DFT results

Compound	System	Method	Remark	Result
BBB* -> B2* + B* on RhSi(011) with the MnP structure, Si-terminated, in the b < a < c setting	-	r2SCAN+rVV10//rev-vdW-DF2	not checked against measurements	reaction energy relative to isolated adsorbed species, without coadsorbate interactions 0.71 eV
a-Al2O3 with OH coverage of 7.2 nm⁻²	surface Al atom (bonded to 5 O; 2.0 Å below the adsorbate-free surface's top heavy atom) beside reacted Ta(NMe2)5 (turned into C10H31N5Ta (with H from the slab, on O)), surface concentration Γ = 0.45 nm⁻²	r2SCAN+rVV10	one small patch, and a learned potential made the glass; the surface is metastable, as it has a lower form; other products may be lower	d_min(Al–O) 1.77 angstrom; largest bonded Al–O distance 2.04 angstrom
Ir(111), with a quarter layer of O in fcc hollows (2×2)	O atom (bonded to O, and to Ir of the surface) of intact adsorbed O3, coverage 0.98 per nm²	r2SCAN ΔSCF on r2SCAN+rVV10 geometries	not checked against measurements; at best metastable, as a reacted form is lower	O 1s XPS chemical shift referenced to O bonded to O in gas-phase O3, with the work function of the surface without adsorbate added -5.37 eV; initial-state component of the O 1s binding-energy shift with respect to O bonded to one other O in the free O3 molecule (vacuum-referenced by adding the adsorbate-free surface's work function) -0.38 eV; final-state contribution to the O 1s core-level shift relative to O bonded to O in gas-phase O3 after adding the work function of the adsorbate-free surface -4.99 eV
amorphous InGaZnO4 with 6.9 OH per nm²	reaction HfCl4 → HfCl3* + Cl* at a full inhibitor layer of butanethiol (bound by BuSH + OH* → C4H9S* + H2O; 5.2 per nm²), less one molecule per cell,, 1.16 nm² cell	rev-vdW-DF2//r2SCAN+rVV10	not checked against measurements; from a constrained structure, not a true saddle; one patch of a glass that a learned potential made; the slab has a lower form; the top may be a constrained point on the way into the layer	ΔETS (vs. separated reactants) -0.18 eV; ETS(inhibited) − ETS(uninhibited), each at its best site 1.33 eV
SiO2/4H-SiC stack with (0001) and (000-1) interfaces (model 2)	O atom (bonded to 2 Si at 1.60 to 1.64 Å with an angle of 129°; 0.8 Å into the amorphous SiO2 from the interface at the Si face (0001) of 4H-SiC) in a stack	hybrid DFT (HSE06)	one small model of the interface	ground-state intrinsic atomic orbital charge q_IAO of O -0.89 e
unpassivated GaN(10-10) surface	reaction Hf(NMe2)4 → Hf(NMe2)3* + NMe2* (dissociative adsorption), slab model with a 0.99 nm² lateral cell	r2SCAN+rVV10	other bonds change too	ZPE(product) − ZPE(separated reactants) -0.02 eV
product complex of the gas-phase reaction SiCl3(CH2CH2CH3) + Si(OH)3(Si(OH)3) → Si(OH)3(SiCl2(CH2CH2CH3)) + SiCl(OH)3	singlet; second reactant: a molecular model of an oxygen vacancy, which is an Si-Si bond; surface modeled: silica	ωB97X-D3(BJ)	-	r_Si–Cl (bond formed during the reaction) 2.06 angstrom; Mayer bond order (MBO) of the Si–Cl bond created during the reaction 1.13
gas-phase reaction AlH2(EtCp) → AlH2(cyclo[C(CH2)CHCHCHCH]) + CH3	-	a collision-limit estimate on PBE0-D3(BJ) with Lindemann falloff	not checked against measurements	log10(k_max / s⁻¹) at 300 °C in 100 Pa N2, with k_max an upper bound on the rate constant -9.7